First-principles data

a-SiO2 after densification, one H2O molecule, lowest-energy interstitial site of one cell, centre 2.65 Å from the nearest pristine host atom, shortest contact with the host H···O 1.98 Å, static configuration by r2SCAN+rVV10 (remark: the glass is a bond-switching model) => harmonic vibrational frequency of the guest's highest mode with the glass atoms frozen 3800 1/cm, 2nd highest harmonic frequency from the guest-only partial Hessian 3680 1/cm, 3rd highest guest harmonic frequency in the frozen-host approximation 1580 1/cm, 4th highest harmonic normal-mode frequency of the gas species with the glass network fixed 650 1/cm, 5th highest harmonic normal-mode frequency of the gas species with the glass network fixed 520 1/cm, 6th highest harmonic normal-mode frequency of the gas species with the glass network fixed 270 1/cm